Simulation summary

Formula; Symmetry; Case; Method; Remark; Result
tetragonal HfPt5Pb2 intermetallic; I4/mmm; -; HSE06 hybrid DFT; -; volume 18.2 Å³/atom
β-molybdenum disilicide; -; Te_Si, 1 out of 18; DFT (PBEsol); -; substitution energy 4.22 eV
monoclinic NbPt6Ni2 intermetallic; C2/m; (100) surface plane, 11.0 Å thin film; r2SCAN+rVV10; -; calculated band gap 0.00 eV
tetragonal TiIr2Ga intermetallic; I4/mmm; neutral Ir_Ga, pure-element reservoirs, 32-atom supercell; r2SCAN-L; doubtful: it includes the strain energy of another functional's geometry; formation energy 1.31 eV